Calculated properties

Experimentally, SnSe (Pnma) has a formation enthalpy of -21.7 kcal/mol, or -0.471 eV/atom (298 K, hot-zone calorimetry). SnSe (P6_3mc) was studied in HSE06 (remark: doubtful: it includes the strain energy of another functional's geometry), where its E_f equals -0.28 eV/atom.

Within r2SCAN, RbGaP (C2/m) is found to have an average distance from the Ga site to its 4 nearest neighbors of 2.536 Å.

When SiSeS (phase not stated) is measured, the density is 2.67 g/cm³ (orthorhombic, shock-synthesised, X-ray density). SiSeS (P2/m) was studied in r2SCAN, where its theoretical density equals 4.018 g/cm3, its mean distance to the closest neighbouring atom equals 2.311 Å, its unit-cell edge length a equals 5.585 Å, its lattice parameter b equals 3.393 Å, its lattice constant c equals 6.077 Å and its conventional-cell β equals 92.97 °.

Cd2SnSeTe2 (Immm) was studied in PET-OMat-S (machine-learned potential), where its compression modulus equals 46 GPa.

Within MACE-MPA-0 (machine-learned potential), LuTaN2O (P21/c) is found to have an arithmetic mean of the Voigt and Reuss shear moduli of 75.00 GPa, a Hill Young's modulus EH of 197.5 GPa, a Poisson's ratio (Hill) of 0.317, a polycrystalline longitudinal sound velocity of 5.135 km s⁻¹, a transverse elastic wave velocity in the polycrystal of 2.659 km s⁻¹ and an elastic-constant Debye temperature TD of 381.6 K.

Within PBEsol, Ir3CuZn4 (Cmcm) (remark: doubtful: it relaxed to a cell whose proportions differ from the given one's by over 8%) is found to have an electronic DOS in a window of about ±0.4 eV centered on the Fermi energy of 0.431 states/eV per atom and an energy relative to the I4/mmm ordering of -10.05 meV atom⁻¹.

Ru2B3 (P6_3/mmc) (at 15 GPa) was studied in PBEsol, where its electronic DOS in a window of about ±0.2 eV centered on the Fermi energy equals 0.187 states/eV per atom.

Within PBEsol, Co6Ge5Al (Cmmm) is found to have a compression modulus of 182 GPa.

Within r2SCAN, PbZn7S7Se (P3m1) is found to have a direction-averaged hole mass mh (harmonic mean) of 0.574 m_0 and a median photon energy hν for optical transitions of 6.089 eV.

Within PET-OMat-S (machine-learned potential), SrY4Te5 (R-3m) is found to have an E_f of -1.41 eV/atom.

Within PBEsol+U+D3(BJ), Cs2NaTbCl6 (Fm-3m) is found to have a compression modulus of 25 GPa.

CoRuSb2 (P2_1/m) was studied in SCAN+rVV10, where its electronic DOS in a window of about ±0.2 eV centered on the Fermi energy equals 0.370 states/eV per atom.